{"formula": "BaHfAs2", "sg": "C2/m, no. 12", "xc": "r2SCAN", "K0 [GPa]": 69}
{"formula": "Ti2Cr2AlGa11", "sg": "Fmm2, no. 42", "xc": "MACE-MPA-0 (machine-learned potential)", "K0 [GPa]": 97}
{"formula": "CuIn2Sn2", "sg": "C2/c", "xc": "PBEsol", "K0 [GPa]": 58}
{"formula": "TaSi3Ge4", "sg": "P-43m", "xc": "PET-OMat-S (machine-learned potential)", "K0 [GPa]": 68}